DFT results

According to PBEsol, Si$_4$Ge$_3$Sn (Cm) has an electronic DOS in a window of about ±0.2 eV centered on the Fermi energy of 0.042 states/eV per atom.
At the LDA (VWN) level, ScSe (P6$_3$/mmc) shows an electronic DOS in a window of about ±0.2 eV centered on the Fermi energy of 0.486 states/eV per atom.
At the PBEsol level, Mo$_2$Pb$_3$Sb (Fmm2) shows an electronic DOS in a window of about ±0.2 eV centered on the Fermi energy of 0.626 states/eV per atom.
At the PBEsol+SOC level, barium iridium zinc oxide (Ba2IrZnO6) (Fm-3m) (under 6 GPa) (remark: not the ground state) shows an electronic DOS in a window of about ±0.2 eV centered on the Fermi energy of 0.635 states/eV per atom and a maximum atom-resolved spin moment of 0.002 Bohr magnetons.
At the AM05 level, La$_2$Cu$_2$SbP (P$\bar{6}$m2) (fixed La$_2$Pt$_2$SbP cell) shows an electronic DOS in a window of about ±0.2 eV centered on the Fermi energy of 0.891 states/eV per atom.
At the HSEsol level, TiNbAl (P6$_3$/mmc) shows an electronic DOS in a window of about ±0.2 eV centered on the Fermi energy of 0.283 states/eV per atom.
According to HSE06, CoNiHg$_2$ (P4/mmm) (remark: not the ground state) has an electronic DOS in a window of about ±0.2 eV centered on the Fermi energy of 0.351 states/eV per atom, a spin polarization around the Fermi energy of -28.53 % and a maximum atom-resolved spin moment of 1.981 Bohr magnetons.
At the PBEsol level, Y$_4$RuCo (I422) (fixed Sc$_4$RuCo cell) shows an electronic DOS in a window of about ±0.2 eV centered on the Fermi energy of 1.085 states/eV per atom.